DFT results

## AlTaO4 (P1), on the lattice of GaTaO4
revPBE0 results
calculated minimum direct energy gap: 5.417 eV

## titanite-type CaGe2O5 (C2/c)
GLLB-SC results
conduction-band effective mass: 0.39 m₀

## FeNi8Pt3 (No. 10)
BEEF-vdW results
remark: doubtful: it includes the strain energy of another functional's geometry
formation enthalpy: -0.07 eV atom⁻¹

## C16H12Te2 (P21/c)
mBEEF results
calculated minimum direct energy gap: 1.333 eV